Simulation summary

rhombohedral Mg2Pd4PbSi (R-3m); r2SCAN, for the best-conducting or the mean polarisation (remark: above a zero of ε1 at 2.23 eV that is too damped to count); lowest plasmon resonance energy (max-conductivity or avg. polarization) 14.17 eV
tetragonal ordered Na0.5Li2.5Sn (I41/amd); r2SCAN, for the best-conducting or the mean polarisation; lowest plasmon resonance energy (max-conductivity or avg. polarization) 2.04 eV
PdCu4Al2 (C2/m); r2SCAN, for the best-conducting or the mean polarisation (remark: above a zero of ε1 at 2.58 eV that is too damped to count); lowest plasmon resonance energy (max-conductivity or avg. polarization) 17.76 eV
cubic PtInSn (F-43m); r2SCAN, for the best-conducting or the mean polarisation (remark: above a zero of ε1 at 2.01 eV that is too damped to count); lowest plasmon resonance energy (max-conductivity or avg. polarization) 13.53 eV
cubic Hf3InC (Pm-3m); r2SCAN, for the best-conducting or the mean polarisation; lowest plasmon resonance energy (max-conductivity or avg. polarization) 16.93 eV
Bi2Ti2PoS4 (P-6m2); r2SCAN+D4, for the best-conducting or the mean polarisation; lowest plasmon resonance energy (max-conductivity or avg. polarization) 8.04 eV
tetragonal LuSeS (P4/nmm); r2SCAN, for the best-conducting or the mean polarisation; lowest plasmon resonance energy (max-conductivity or avg. polarization) 2.60 eV
Ta2BS2 (P-3m1), wavelength: 633, thickness: 10; PBE, for the best-conducting or the mean polarisation; lowest plasmon resonance energy (max-conductivity or avg. polarization) 20.52 eV
trigonal CaMg6ZrB4 (P3m1); r2SCAN, for the best-conducting or the mean polarisation; lowest plasmon resonance energy (max-conductivity or avg. polarization) 6.61 eV
tetragonal Y2BiO2 (I4/mmm); r2SCAN+rVV10, for the best-conducting or the mean polarisation; lowest plasmon resonance energy (max-conductivity or avg. polarization) 2.32 eV
tetragonal BaRhH2 (P4/mmm), wavelength: 633, thickness: 10; r2SCAN+rVV10, for the best-conducting or the mean polarisation; lowest plasmon resonance energy (max-conductivity or avg. polarization) 10.94 eV; photon energy at which the imaginary part of the interband dielectric function reaches 1 (highest-conductivity polarization or polarization average) 0.68 eV
Ca3ZrN4 (I4/mmm); r2SCAN+rVV10, for the best-conducting or the mean polarisation; lowest plasmon resonance energy (max-conductivity or avg. polarization) 1.91 eV